| formula | space group | method | λ$_{dip}$ (reflectance) [nm] | R at the reflectance dip [%] |
|---|---|---|---|---|
| Ti-V-Mo-Mn compound TiVMoMn | No. 216 | DFT-r2SCAN | 510 | 52 |
| Mn-Ru-Al compound MnRu$_4$Al$_3$ | No. 47 | DFT-r2SCAN | 480 | 42 |
| Ca-Zn-Al compound CaZn$_{17}$Al | No. 160 | DFT-r2SCAN | 720 | 74 |
| Au-Zn compound AuZn$_2$ | No. 63 | DFT-r2SCAN | 550 | 60 |
| calcium gold silicide (CaAuSi) | No. 187 | DFT-r2SCAN | 570 | 47 |
| strontium tin silicide (Sr$_2$SnSi$_2$) | No. 65 | DFT-r2SCAN | 550 | 38 |
| SrRhC2 | P41 | DFT-r2SCAN | 620 | 31 |
| Nb-Co-In compound NbCo$_4$In | No. 216 | DFT-r2SCAN | 520 | 50 |
| Sc-Ru-Ga compound Sc$_2$Ru$_2$Ga | No. 127 | DFT-r2SCAN | 420 | 53 |
| Ba-Sr-Pd-Pt compound BaSrPdPt | No. 38 | DFT-r2SCAN | 400 | 40 |
| BiCLa$_2$Mg | No. 123 | r2SCAN+rVV10 | 740 | 35 |
| Sr-Au-In-Sn compound Sr$_2$Au$_3$In$_4$Sn | No. 115 | DFT-r2SCAN | 500 | 53 |
| Sr-Ga compound SrGa$_3$ | No. 194 | DFT-r2SCAN | 480 | 52 |
| Sc-Cu-Ag compound Sc$_4$Cu$_3$Ag | No. 47 | DFT-r2SCAN | 480 | 28 |
| Am2Bi | I4/mmm | r2SCAN+rVV10 | 670 | 33 |
| TiNbCP | P-3m1 | DFT-r2SCAN | 390 | 47 |
| SrSnSb2 | I4/mcm | r2SCAN+rVV10 | 440 | 45 |
| KO$_8$TeV$_2$ | No. 12 | DFT-r2SCAN | 600 | 7 |
| Ba-Pt-Au-In compound BaPtAuIn | No. 160 | DFT-r2SCAN | 420 | 37 |
| SrMgAgAl2 | Imm2 | DFT-r2SCAN | 700 | 54 |
| Ca-Pt-Zn-In compound Ca$_2$Pt$_2$ZnIn$_3$ | No. 8 | DFT-r2SCAN | 530 | 48 |
| copper fluoride (Cu$_2$F$_3$) | No. 44 | r2SCAN+U | 500 | 2 |
| Sr-Zn-Al compound Sr$_2$Zn$_3$Al$_5$ | No. 72 | DFT-r2SCAN | 510 | 52 |
| K2AgCu2Cl6 | C2/m | r2SCAN+U+rVV10 | 470 | 5 |
| strontium nickel copper antimonide (Sr$_3$Ni$_2$Cu$_2$Sb$_4$) | No. 164 | r2SCAN+rVV10 | 700 | 27 |
| cerium copper germanide (CeCuGe) | No. 194 | DFT-r2SCAN | 410 | 36 |
| CaY3Se4 | Cmmm | DFT-r2SCAN | 450 | 6 |
| La2MgAs2 | P4/mbm | r2SCAN+rVV10 | 460 | 36 |
| strontium iridium gold germanide (Sr$_2$IrAu$_3$Ge$_4$) | No. 115 | DFT-r2SCAN | 410 | 37 |
| Ti4C2AsSe | P-6m2 | DFT-r2SCAN | 440 | 38 |
| BaLa2Mn2O7 | I4/mmm | r2SCAN+U | 580 | 7 |
| Bi$_2$GeSeY$_4$ | No. 10 | r2SCAN+rVV10 | 490 | 34 |